Within GGA-PBEsol, TaWCu$_{6}$ (P4/mmm) is found to have a formation energy per atom of 0.33 eV atom⁻¹. TiCrCo2Sb2 (R3m) was studied in GGA-PBEsol, where its formation energy per atom equals -0.32 eV atom⁻¹. La$_{2}$TlAlO$_{6}$ (P4/mmm) was studied in GGA-PBE, where its formation energy per atom equals -2.35 eV atom⁻¹. Within PET-OMat-S (machine-learned potential), WMoS$_{4}$ (P$\bar{3}$m1) (remark: doubtful: it includes the strain energy of another functional's geometry) is found to have a formation energy per atom of -0.84 eV atom⁻¹. Pb5C4Ge (R3m) was studied in SCAN (remark: doubtful: it includes the strain energy of another functional's geometry), where its formation energy per atom equals 1.31 eV atom⁻¹. In$_{4}$Se$_{3}$S (P$\bar{3}$m1) (17% unlike-species pairs, P$\bar{3}$m1 ordering) was studied in PET-OMAD-S+D3(BJ) (machine-learned potential), where its formation energy per atom equals -0.46 eV atom⁻¹. Be12Ti (I4/mmm) was studied in PET-OMat-S (machine-learned potential), where its formation energy per atom equals -0.18 eV atom⁻¹. Rh$_{4}$SiAs (R$\bar{3}$m) was studied in DFT-LDA (remark: doubtful: it includes the strain energy of another functional's geometry), where its formation energy per atom equals -0.55 eV atom⁻¹.